First-principles data

The reaction SiMe2(C2H4CF3)(NMe2) → C7H15F3NSi* + H* (by C-H scission, on the surface's metal atoms; SiMe2(C2H4CF3)(NMe2) = (dimethylamino)dimethyl(3,3,3-trifluoropropyl)silane) on bare TiN(100) (1.16 nm² cell) was studied in r2SCAN+rVV10, where its d$_{TS}$(C–H) of the bond cleaved in the reaction equals 1.67 angstrom, its lower bound on the saddle-point imaginary frequency equals 1009 cm-1 and its ΔZPE‡ relative to the separated reactants equals -0.13 eV.

The reaction Ru(acac)3 → C15H20O6Ru* + H* (by C-H scission; Ru(acac)3 = tris(acetylacetonato)ruthenium) on clean ruthenium (0001) surface (1.57 nm² cell) was studied in r2SCAN+rVV10, where its d$_{TS}$(C–H) of the bond cleaved in the reaction equals 1.40 angstrom, its lower bound on the saddle-point imaginary frequency equals 723 cm-1 and its ΔZPE‡ relative to the separated reactants equals -0.26 eV.